Ti on Hf's site in a stack of monoclinic HfO2(010) between TiN(001) electrodes with 7.5 more O per nm², 2.9 Å from the electrode's outer plane at interface 1, at a site bonded to 7 O, 9.4×10¹³ per cm² by LAK (remark: one site in one model; only its sign was checked against measurements) => shift in electron barrier height (positive if the EWF increases) 0.10 eV
TaN(001)/a-HfO2/TaN(001) stack with 4.8 excess O nm⁻² and an interstitial N, 1.6 Å from the electrode's outer plane at interface 1, 8.0×10¹³ per cm² by hybrid DFT (HSE06) (remark: one site in one model; another form of the defect shifts it differently; only its sign was checked against measurements) => shift in electron barrier height (positive if the EWF increases) 0.07 eV
F on O's site in a stack of amorphous HfO2 between W(110) electrodes, 2.1 Å from the electrode's outer plane at interface 1, at a site bonded to 1 Hf + 3 W, 8.8×10¹³ per cm² by DFT (r2SCAN) (remark: one site in one model; the defect moves or rebonds away from this site; only its sign was checked against measurements) => shift in electron barrier height (positive if the EWF increases) 0.11 eV
O substituting for N in a TiN(001)/monoclinic ZrO2(010)/TiN(001) stack, 4.2 Å inside the electrode from interface 1, at a site bonded to 6 Ti, 9.2×10¹³ per cm² by hybrid DFT (HSE06) (remark: one site in one model; only its sign was checked against measurements) => shift in electron barrier height (positive if the EWF increases) 0.02 eV
interstitial O in a stack of orthorhombic Hf0.5Zr0.5O2 between TiN(111) electrodes with 5.6 more O per nm², 1.2 Å from the electrode's outer plane at interface 1, 6.3×10¹³ per cm² by LAK (remark: one site in one model; the defect moves or rebonds away from this site; the oxide holds a little charge at the Fermi level; only its sign was checked against measurements) => shift in electron barrier height (positive if the EWF increases) 0.01 eV
H-substituted O site in an a-Al2O3 stack with Mo(110) electrodes on both sides and 6.2 more O per square nanometre, 1.0 Å from the electrode's outer plane at interface 1, at a site bonded to 1 Al + 3 Mo, 8.9×10¹³ per cm² by DFT (r2SCAN) (remark: one site in one model; only its sign was checked against measurements) => shift in electron barrier height (positive if the EWF increases) -0.03 eV